Simulation summary

We ran the study of doping limits (r2SCAN+rVV10, against HSE06's band edges) on cubic K₂Sn₂O₃ and found that its p-type doping limit above the valence-band top is -1.18 eV and its n-type doping limit below the conduction-band bottom is 0.13 eV.